compound  case  method  remark  thermochemical threshold energy at 0 K [eV]
gas-phase dissociative electron attachment e⁻ + Y(NEtMe)2(OH) → Y(NEtMe)(OH)⁻ + NEtMe  -  PBE0-D3(BJ)//ωB97X-D3(BJ)  not checked against measurements  2.70
the gas-phase dissociative electron attachment e⁻ + Sc(OEt)3 → Sc(OEt)2⁻ + OEt  -  B2GP-PLYP-D3(BJ)//ωB97X-D3(BJ)  not checked against measurements; a structure keeps a stray imaginary mode  4.30
the gas-phase dissociative ionization e⁻ + MnCl(CO)3 → Mn(CO)3⁺ + Cl + 2 e⁻  -  CCSD(T)//ωB97X-D3(BJ)  not checked against measurements; some of this molecule's thresholds have a large triples correction  11.12
gas-phase dissociative ionization e⁻ + BMe2(dmp) → BMe2⁺ + dmp + 2 e⁻  dmp: 3-dimethylaminopropyl  CCSD(T)//ωB97X-D3(BJ)  not checked against measurements  11.09
gas-phase reaction e + YCl2(NiPr2) → NiPr2⁺ + YCl2⁻ + e (ion-pair formation, rearranged cation)  -  r2SCAN-D4//ωB97X-D3(BJ)  not checked against measurements  7.29
the gas-phase ion-pair formation e⁻ + MgPhCl → MgCl⁻ + Ph⁺ + e⁻  -  r2SCAN-D4//ωB97X-D3(BJ)  not checked against measurements  9.62
gas-phase dissociative ionization e⁻ + InMe(OSiMe3) → In(OSiMe3) + CH3⁺ + 2 e⁻  -  CCSD(T)//ωB97X-D3(BJ)  not checked against measurements  10.30
gas-phase ion-pair formation e⁻ + Co(vtms)(CO)2(NO) → Co(CO)2(NO)⁻ + SiMe3(vinyl)⁺ + e⁻  vtms: vinyltrimethylsilane  PBE0-D3(BJ)//ωB97X-D3(BJ)  not checked against measurements  8.29
gas-phase ion-pair formation e⁻ + SiF3(iPr-amd) → SiF2(iPr-amd)⁺ + F⁻ + e⁻  iPr-amd: N,N'-diisopropylacetamidinato  r2SCAN-D4//ωB97X-D3(BJ)  not checked against measurements  8.14
gas-phase ion-pair formation e⁻ + MgCp(OtBu) → MgCp⁺ + OtBu⁻ + e⁻  -  r2SCAN-D4//ωB97X-D3(BJ)  not checked against measurements  8.83
gas-phase ion-pair formation e⁻ + Mo(acac)3 → Mo(acac)2⁺ + acac⁻ + e⁻  acac: acetylacetonato  r2SCAN-D4//ωB97X-D3(BJ)  not checked against measurements  7.20
the gas-phase dissociative electron attachment e⁻ + MnCp(CO)(PF3) → Mn(CO)(PF3) + Cp⁻  -  PBE0-D3(BJ)//ωB97X-D3(BJ)  not checked against measurements; a ground state's spin is unsure  1.87
dissociative electron capture by gaseous NbCl5(AsH3) to give NbCl4(AsH3)⁻ and atomic chlorine  -  CCSD(T)//ωB97X-D3(BJ)  not checked against measurements; a large triples correction  0.36
gas-phase dissociative electron attachment e⁻ + SbH2(NEt2) → SbH(NEt2) + H⁻  -  PBE0-D3(BJ)//ωB97X-D3(BJ)  not checked against measurements  1.93
gas-phase dissociative electron attachment e⁻ + YCl2(NMe2) → YCl(NMe2)⁻ + Cl  -  B2GP-PLYP-D3(BJ)//ωB97X-D3(BJ)  not checked against measurements  4.35
gas-phase dissociative ionization e⁻ + Nb(SiMe3)Cl4 → NbCl4 + SiMe3⁺ + 2 e⁻  -  B2GP-PLYP-D3(BJ)//ωB97X-D3(BJ)  not checked against measurements  7.96
gas-phase dissociative ionization e⁻ + Y(OH)(OEt)2 → Y(OH)(OEt) + OEt⁺ (rearranged) + 2 e⁻  -  B2GP-PLYP-D3(BJ)//ωB97X-D3(BJ)  not checked against measurements  11.02
the gas-phase ion-pair formation e⁻ + LaCl2(NHtBu) → LaCl2⁻ + NHtBu⁺ (rearranged) + e⁻  -  CCSD(T)//ωB97X-D3(BJ)  not checked against measurements  7.67
the gas-phase ion-pair formation e⁻ + ScEt2(OH) → ScEt2⁺ (rearranged) + OH⁻ + e⁻  -  ωB97M-V//ωB97X-D3(BJ)  not checked against measurements  9.23
gas-phase dissociative ionization e⁻ + SeMe(tBu) → Se(tBu)⁺ + CH3 + 2 e⁻  -  ωB97M-V//ωB97X-D3(BJ)  not checked against measurements  11.04
gas-phase ion-pair formation e⁻ + ZrCl2(NEtMe) → ZrCl2⁻ + NEtMe⁺ (rearranged) + e⁻  -  CCSD(T)//ωB97X-D3(BJ)  not checked against measurements  7.90
gas-phase dissociative ionization e⁻ + Sb(SiMe3)Cl2 → Sb(SiMe3)Cl⁺ (rearranged) + Cl + 2 e⁻  -  CCSD(T)//ωB97X-D3(BJ)  not checked against measurements  10.60
gas-phase NH3⁺ formation via e⁻ + Co(CO)2(NO)(NH3) → Co(CO)2(NO) + NH3⁺ + 2e⁻  -  CCSD(T)//ωB97X-D3(BJ)  not checked against measurements; some of this molecule's thresholds have a large triples correction  11.28
gas-phase dissociative electron attachment e⁻ + MnEt(CO)4 → Mn(CO)4 + C2H5⁻  -  ωB97M-V//ωB97X-D3(BJ)  not checked against measurements; the double hybrid and the other functionals disagree; a ground state's spin is unsure  2.92